With r²SCAN, we obtain for Pb2Sn2GeSTe4 (Imm2) ((001) plane strained biaxially by +0.5%) a lattice parameter a of 4.453 Å, a b of 22.19 Å, a c of 6.472 Å, a density ρ of 6.579 g/cm^3, an average distance from each atom to its closest neighbor of 2.900 Å and a smallest first-neighbour distance of tellurium of 2.997 Å. Calculations on CuPt5 (P-62m) with SevenNet-l3i5 (machine-learned potential) yield a ΘD (elastic) of 219.9 K.